First-principles data

Q: What does r2SCANh give for CaLaNS in R3m?
A: The calculated lowest direct band-gap energy E_dir is 2.947 eV.

Task: estimate the HSE06 result for cubic YInF6 in Fm-3m, no. 225.
Answer: calculated lowest direct band-gap energy E_dir 8.278 eV

Task: estimate the r2SCAN result for orthorhombic Mg5SSe4 in Immm, no. 71 (at 8 GPa).
Answer: calculated lowest direct band-gap energy E_dir 2.646 eV

Q: What does HSE06 give for wurtzite beryllium telluride?
A: The calculated lowest direct band-gap energy E_dir is 3.541 eV.
As measured, BeTe (zinc blende, F-43m) has a smallest direct gap of 4.1 eV (300 K, optical reflection).

Task: estimate the PBEsol result for orthorhombic Y4GaN5 in Immm, no. 71 (on the lattice of Sc4GaN5) (remark: doubtful: the gap is so narrow that the bands may be crossed or inverted).
Answer: calculated lowest direct band-gap energy E_dir 0.265 eV

Task: estimate the HSE06 result for orthorhombic In3Ga2AlN6 in Pmm2, no. 25.
Answer: calculated lowest direct band-gap energy E_dir 1.629 eV

Task: estimate the GFN1-xTB (tight binding) result for rhombohedral SiGe in R-3m, no. 166.
Answer: calculated lowest direct band-gap energy E_dir 0.556 eV

Q: What does TASK give for B5N3PAs in Imm2 (at 6 GPa)?
A: The calculated lowest direct band-gap energy E_dir is 0.807 eV.